Calculated properties

product complex of the gas-phase reaction HfCp2Cl2 + Si(OSiH3)3 → HfCp2Cl + SiCl(OSiH3)3, doublet; second reactant: a molecular model of an E′ centre, which is a threefold Si with an unpaired electron; surface modeled: silica by ωB97M-V//ωB97X-D3(BJ) (remark: not checked against measurements; strong spin-orbit coupling is left out) -> enthalpy relative to the separated reactants at 298 K -90.2 kJ/mol
β-Si₃N₄(0001) covered with NH₂ (6.0 nm⁻²) and NH (6.0 nm⁻²), band of the symmetric C-H stretch of CH3 bonded to C (one mode per cell) at the reacting site after the step N-H* + Si(nPr)(OMe)3 → N-Si(nPr)(OMe)2* + MeOH, 1.5 nm² supercell by DFT (PBEsol) (remark: not checked against measurements; the product may have lower forms) -> out-of-plane IR intensity per cell 1.9 km/mol
anatase titanium(IV) oxide (I4₁/amd, No. 141), point defect Co_Ti, charge +1, spin 1, about Cs symmetry, nucleus: O with 1 Co at 1.90 Å and 2 Ti at 1.92 to 1.98 Å, 1.9 Å from the atom with the most spin, mean of 2 alike by HSE06 hybrid DFT (remark: a lower, rearranged state exists) -> principal component of A(¹⁷O) with the smallest absolute value -2.41 MHz, ¹⁷O A-tensor eigenvalue of intermediate magnitude 2.73 MHz, largest-magnitude principal value of the ¹⁷O hyperfine tensor -6.50 MHz, core contribution to the ¹⁷O Fermi contact term -1.18 MHz
amorphous InGaZnO_x (In/Ga/Zn molar ratio 1/3/6), mean spectrum of 8 random O atoms, quenched, defect-free, sample ID 7, 1 eV broadening applied, energy calibrant: measured ZnO peak by LAK with a full core hole on r²SCAN geometries (remark: not checked against measurements; a learned potential made the glass) -> σ_abs at the only O K-edge peak 0.89 Mb
Ru(0001) surface with a 1/4 ML p(2×2) oxygen adlayer in hcp hollow sites, O atom (bonded to C and Hf, and to Ru of the surface; one of 2 alike) of intact adsorbed Hf(OtBu)4, surface coverage 0.57 nm⁻² by RPBE ΔSCF on r²SCAN+rVV10 geometries (remark: not checked against measurements; a bond of the surface opens) -> core-level O 1s binding-energy shift (relative to O bonded to C and Hf in gaseous Hf(OtBu)4, after adding the adsorbate-free surface's work function) -0.76 eV
gallium zinc oxide (amorphous, 5 Ga per 1 Zn), O atom (neighbours Ga at 1.83 Å (which has 4 O), Zn at 1.91 Å (4 O), Ga at 1.91 Å (5 O)), quenched, defect-free, sample ID 3, 1 eV broadening applied, energy calibrant: measured ZnO peak by r²SCAN with a full core hole (remark: such values missed their lab check; a learned potential made the glass) -> O K-edge XANES onset energy at σ = 0.25 Mb 532.41 eV, absorption-weighted mean photon energy ⟨E⟩ at the O K edge from 528 to 548 eV 538.89 eV, O K-edge XAS peak position (1st of 3 peaks) 534.0 eV, O K-edge NEXAFS peak energy (2nd peak out of 3) 541.5 eV, O K-edge XANES peak position (peak 3 of 3) 543.9 eV
clean InAs(110), neutral P atom on As's site, 1.57 nm² cell by ωB97M-V//r²SCAN+rVV10 (remark: r2SCAN+rVV10 missed its lab check) -> total-energy difference E_surface layer − E_6th layer 0.17 eV, segregation energy from the 6th to the 2nd atomic layer, negative if favorable 0.00 eV, total-energy difference E_3rd layer − E_6th layer 0.03 eV, layer-6-to-layer-4 segregation energy, negative values favour segregation 0.00 eV
W(110) surface with a (2×1) O overlayer at 0.5 ML occupying threefold hollow sites, surface unit cell of 1.13 nm² by RPBE//r²SCAN+rVV10 -> φ 4.84 eV
amorphous Al₂O₃ with a surface fluorine density of 7.2 nm⁻², C atom (bonded to O and 2 C; one of 2 alike) of intact adsorbed hexafluoroacetylacetone (enol), surface coverage 0.90 nm⁻² by r²SCAN+rVV10 (remark: one small patch, and a learned potential made the glass; the surface is metastable, as it has a lower form) -> length of the C–O bond 1.26 Å, minimum bond distance r_min(C–C) 1.39 Å, longest C–C bond length 1.54 Å, vertical offset Δz from the highest non-H atom of the pre-adsorption surface 1.1 Å
O vacancy with added N near the interface of Al₂O₃ on GaAs(001) terminated by As, in amorphous Al₂O₃, 1.8 Å from interface 1, where the upper (001) face of GaAs, terminated by As, meets Al₂O₃ by HISS (remark: one site in one model; not checked against measurements) -> binding energy with respect to atomic N (positive = exothermic binding), q = -1 → -1 9.58 eV, energy gain upon attaching an isolated nitrogen atom with the electron chemical potential at the VBM of GaAs 7.90 eV, binding energy with respect to free atomic nitrogen for a mid-gap Fermi level in GaAs (positive means favourable) 8.71 eV, energy released on binding a free N atom with the Fermi level at the bottom of the GaAs conduction band 9.52 eV
inward diffusive transport of O at the mixed Ni–Si termination of NiSi(010), b < a < c setting, 1.7 O/nm², from the most stable surface site to the most stable site within 2.15 Å of the surface by r²SCAN+rVV10 on rescaled rev-vdW-DF2 geometries (remark: not checked against measurements; a whole plane shifted sideways, so it may depend on the slab's size; a lower route may have been missed) -> overall electronic energy barrier (w/o ZPVE) 3.68 eV
HfZrO₄ (hafnium zirconate) (P1̄, No. 2), point defect Sr_Zr, atomically ordered alloy by r²SCAN with HSE06 band edges + a polaron self-interaction correction (remark: a charge may not be stable; the host's gap may be too narrow; the carriers probably lie mostly on the host's atoms) -> double acceptor level (-/2-) above E_v 1.35 eV, double acceptor level (-/2-) below E_c 4.03 eV
amorphous InGaZnO_x (In/Ga/Zn molar ratio 1/4/1), O atom (bonded to 3 Ga; 3.45 Å from the defect) at interstitial H (charge +1; as a hydroxyl; nearest metals Ga at 2.3 Å, Zn at 2.4 Å, Zn at 2.4 Å, Ga at 2.7 Å and Ga at 3.0 Å) by r2SCAN meta-GGA (remark: not checked against measurements; a learned potential made the glass; without the cell's charged background, about 0.2 eV higher per unit of positive charge; with the core hole its sign may differ) -> initial-state oxygen 1s core-electron binding energy minus its mean value in the film without defects 0.55 eV, O 1s BE shift (initial state only, same atom, defective minus pristine) 0.03 eV
diamond cubic elemental silicon (Fd3̄m, No. 227), Feᵢ–C_Si center, net magnetization 3 μB (q = +1), 2 μB (q = 0), metastable geometry for q = 0 by HISS (remark: the pair isn't bound at some charges; from an extrapolated curve; such barriers missed their lab check, and real ones can be far lower) -> classical barrier to electron trapping by the defect in charge state +1, from configuration-coordinate curves 0.00 eV
BN (boron nitride), primary knock-on nitrogen atom, hexagonal BN structure, bonded to 3 B, 192-atom cell at 0 K, at r2SCAN+rVV10's lattice, kicked about 3° off [0001], 88° from pointing at a bonded neighbour, on a line that passes 0.2 Å from the B atom 3.2 Å ahead, one trajectory after a recoil of 32.6 eV by r2SCAN meta-GGA (remark: not checked against measurements) -> stored energy E_stored of the displacement damage after structural relaxation 10.12 eV
amorphous solid Mo₆₀N₁₅O₂₅, melt-and-quench method by DFT (PBEsol) (remark: a learned potential made the glass) -> DOS(E_F) 0.49 states/(eV atom)
amorphous InGaZnO_x (In/Ga/Zn molar ratio 5/1/3), Zn atom (bonded to 4 O at 1.97 to 2.00 Å), pristine structure from quench run 5 by LAK on r²SCAN geometries (remark: such values missed their lab check; a learned potential made the glass; the sign means little, as η is near 1) -> ⁶⁷Zn NQCC (C_Q) 17.6 MHz
the product complex of the gas-phase ligand exchange ReF6 + Al(C2H5)3 → Re(C2H5)F5 + Al(C2H5)2F, doublet by ωB97X-D3(BJ) -> length of the Re–F bond that is cleaved in the reaction 2.12 Å, rhenium-fluorine bond order from Mayer analysis for the bond that the reaction breaks 0.39, length of the Al–C bond that is cleaved in the reaction 4.23 Å, aluminum-carbon bond order from Mayer analysis for the bond that the reaction breaks 0.00, separation of the rhenium and carbon atoms between which the reaction forms a bond 2.14 Å, bond order (Mayer) of the Re–C bond formed on going from reactants to products 0.98
polar Pca2₁ phase of Hf₀.₅Zr₀.₅O₂ with 3.12 cat.% La and F on 1.56% of anion sites, zero stress, single Zr₁₆Hf₁₅LaO₆₃F SQS cell, homogeneous polarization switching with polar and spacer layers interchanged by r²SCAN+rVV10 -> mean anion–cation relative displacement 0.564 Å, average effective charge carried by an anion during switching -1.94 e
amorphous In-Ga-Zn oxide (In:Ga:Zn = 1:1:4), In atom (bonded to 4 O; 3.25 Å from the defect) at an O vacancy holding one H (charge -1; as H on metal; the missing O was bonded to 1 In, 1 Ga and 2 Zn; nearest metals Ga at 1.9 Å, Zn at 2.1 Å, In at 2.4 Å, Zn at 2.6 Å and In at 3.3 Å) by HSE06 on r²SCAN geometries (remark: such values missed their lab check, which had only other elements; a learned potential made the glass; it may ionize in a larger cell; metals trap two of the electrons, and in HSE06 such forms are almost never as stable as charge +1; the sign means little, as η is near 1) -> ¹¹⁵In nuclear quadrupole coupling constant (C_Q) 122 MHz
zinc-blende CdTe (F-43m), P on Cd's site by r²SCAN+rVV10 with HSE06 band edges + a polaron self-interaction correction (remark: spin-orbit coupling matters here, and is left out) -> donor level (+/0) above E_v 1.02 eV, donor level (+/0) below E_c 0.55 eV
bare InAs(110), etch step HF(g) → F (on 1 In) + H (on 1 As) (HF splitting its H-F bond, starting over In and As), 1.57 nm² cell by transition-state theory on r²SCAN+rVV10 (remark: not checked against measurements) -> log10(r/s⁻¹) for barrier crossing per vacant site from the gas at 1 Torr and 600 °C 4.3, log10(k/s⁻¹) for barrier crossing from the adsorbed state at 25 °C 6.9, log10(k/s⁻¹) for barrier crossing from the adsorbed state at 250 °C 9.3, log10(k/s⁻¹) for barrier crossing from the adsorbed state at 600 °C 10.6
polar orthorhombic (Pca21) Hf0.75Zr0.25O2 with Al on 12.5% of the cation sites and compensating vacancies on 3.12% of the O sites, stress-free, one quasi-random Hf21Zr7Al4O62 cell by HSE06 on r²SCAN+rVV10 geometries (remark: not checked against measurements) -> theoretical E_g (counting any defect levels) 5.5 eV
rutile tin(IV) oxide, In_Sn–In_Sn center, lowest-energy structure taken separately for each charge by DD-r²SCAN (remark: not checked against measurements) -> V_rel (q = 0) 10.4 Å^3